Computed values

When the etch step (*CH2)2(*O)SiF + CH3F(g) → (*CH2)(*O)SiF2 + *CH2(CH3) (CH3F breaking the Si-C back bond; CH2 in place of two of the site's O neighbours) on α-cristobalite SiO2(101) with 4.9 single silanols per nm² (1.63 nm² cell) is calculated with ωB97M-V//r2SCAN+rVV10 (remark: r2SCAN+rVV10 missed its lab check on barriers), the activation barrier (from the adsorbed state) is 3.65 eV, the transition-state energy (relative to the separated reactants) is 3.22 eV and the reverse barrier is 2.00 eV.

When the reaction HfCl4 → HfCl4 (which only trades Cl with the surface, and is left with no bond to it) on Cl/Si(100)-(2×1) at one Cl per dimer atom (1.18 nm² periodic slab model) is calculated with ωB97M-V//r2SCAN+rVV10 (remark: r2SCAN+rVV10 missed its lab check on barriers), the activation barrier (from the adsorbed state) is 0.82 eV and the transition-state energy (relative to the separated reactants) is 0.43 eV.